formula & space group & system & theory & remark & result \\
\hline
zinc-blende ZnS & F-43m & interstitial Al, in the lowest form on its migration path & HSE06 & a rival form or path lies close; not checked against measurements & lowest principal value of the elastic dipole (positive if it expands the crystal) (charge +1, Fermi level at the valence band top) 5.7 eV; middle principal value of the elastic dipole (positive if it expands the crystal) (charge +1, Fermi level at the valence band top) 11.1 eV; highest principal value of the elastic dipole (positive if it expands the crystal) (charge +1, Fermi level at the valence band top) 11.1 eV \\
zinc-blende InP & F-43m & Pt on In's site, in its lowest form at each charge & r2SCAN & the spin is unsure & lowest principal value of the elastic dipole (positive if it expands the crystal) (charge -1, Fermi level at the valence band top) -8.3 eV; middle principal value of the elastic dipole (positive if it expands the crystal) (charge -1, Fermi level at the valence band top) -7.8 eV; highest principal value of the elastic dipole (positive if it expands the crystal) (charge -1, Fermi level at the valence band top) -1.9 eV \\
wurtzite GaN & P63mc & Fe on Ga's site next to a vacancy of N, in its lowest form at each charge & r2SCAN & not checked against measurements & lowest principal value of the elastic dipole (positive if it expands the crystal) (charge +1, Fermi level at the valence band top) -3.1 eV; middle principal value of the elastic dipole (positive if it expands the crystal) (charge +1, Fermi level at the valence band top) -0.1 eV; highest principal value of the elastic dipole (positive if it expands the crystal) (charge +1, Fermi level at the valence band top) 0.6 eV \\
beta-Si3N4 & P63/m & Al on Si's site next to Al on Si's site, in its lowest form at each charge & r2SCAN & the supercell may bias an open shell's anisotropy; not checked against measurements & lowest principal value of the elastic dipole (positive if it expands the crystal) (charge -1, Fermi level at the valence band top) 13.6 eV; middle principal value of the elastic dipole (positive if it expands the crystal) (charge -1, Fermi level at the valence band top) 14.0 eV; highest principal value of the elastic dipole (positive if it expands the crystal) (charge -1, Fermi level at the valence band top) 17.3 eV \\
baddeleyite-type HfO2 & - & Al–Sn complex (Al(Hf)–Sn(Hf)), most stable geometry for each charge state & r2SCAN & not checked against measurements & lowest principal value of the elastic dipole (positive if it expands the crystal) (charge -3, Fermi level at the valence band top) 1.8 eV; middle principal value of the elastic dipole (positive if it expands the crystal) (charge -3, Fermi level at the valence band top) 12.8 eV; highest principal value of the elastic dipole (positive if it expands the crystal) (charge -3, Fermi level at the valence band top) 28.6 eV \\
cubic Y2O3 & - & F–Ge complex (F(O)–Ge(Y)), most stable geometry for each charge state & HSE06 & not checked against measurements & lowest principal value of the elastic dipole (positive if it expands the crystal) (charge 0) 3.4 eV; middle principal value of the elastic dipole (positive if it expands the crystal) (charge 0) 4.1 eV; highest principal value of the elastic dipole (positive if it expands the crystal) (charge 0) 7.3 eV \\
monoclinic ZrO2 & P21/c & N on O's site next to Y on Zr's site, in its lowest form at each charge & HSE06 & not checked against measurements & lowest principal value of the elastic dipole (positive if it expands the crystal) (charge +4, Fermi level at the valence band top) 12.6 eV; middle principal value of the elastic dipole (positive if it expands the crystal) (charge +4, Fermi level at the valence band top) 25.3 eV; highest principal value of the elastic dipole (positive if it expands the crystal) (charge +4, Fermi level at the valence band top) 29.9 eV \\
CuAu-I ordered InGaAs2 & - & Pd interstitial, ordered alloy, lowest-energy configuration along the migration path & HSE06 & a rival form or path lies close; not checked against measurements & lowest principal value of the elastic dipole (positive if it expands the crystal) (charge 0) 1.9 eV; middle principal value of the elastic dipole (positive if it expands the crystal) (charge 0) 2.4 eV; highest principal value of the elastic dipole (positive if it expands the crystal) (charge 0) 4.2 eV \\